Compound & Case & Theory & Remark & Ground-state partial charge on C from Bader analysis [e] & Final-state Bader charge of C, including the core-hole charge [e] & Adsorbate's uptake of Bader electrons in response to core ionisation (overstates the charge transfer) & Range of initial-state C 1s core-level shifts among like atoms (max − min) [eV] \\
\hline
α-quartz SiO2(0001) with 9.7 geminal silanols per nm² & C atom (in C11H25HfN3; bonded to H, 2 C and Hf; one of 5 alike) of reacted HfCp(NMe2)3 (turned into C11H25HfN3 (with H2 from the slab, on O)), coverage 0.70 per nm² & r2SCAN on r2SCAN+rVV10 geometries & other products may be lower & -0.10 & -1.29 & 0.11 & 0.26 \\